Simulation summary

| Crystal | Case | Method | Remark | Result |
|---|---|---|---|---|
| AlN(0001) with 0.75 ML NH<sub>2</sub> and 0.25 ML NH<sub>3</sub> on the surface Al atoms, after the reaction N-H* + MoCl<sub>5</sub> → N-MoCl<sub>4</sub>* + HCl | reaction MoCl4* + H2 → MoHCl3* + HCl, 1.00 nm² cell, gas at 10 Pa | transition-state theory on rev-vdW-DF2//r2SCAN+rVV10 | not checked against measurements; the polar slab has an unscreened field; the precursor's own reaction is doubtful | Arrhenius activation energy of the reaction from the adsorbed state at 250 °C 1.27 eV; log10(k/s⁻¹) from the adsorbed state at 250 °C -2.0; base-10 logarithm of the reverse rate coefficient in s⁻¹ at 250 °C 6.4; Arrhenius-form activation energy for release of the gaseous product from the surface at 250 °C 0.37 eV; log10 of the desorption rate constant of the gaseous product in s⁻¹ at 250 °C 11.6; base-10 logarithm of the reactive sticking coefficient, 250 °C -14.9 |
| gaseous BI2 | name: boron diiodide | PBE0-D3(BJ)//ωB97X-D3(BJ) | - | IE_ad 6.89 eV |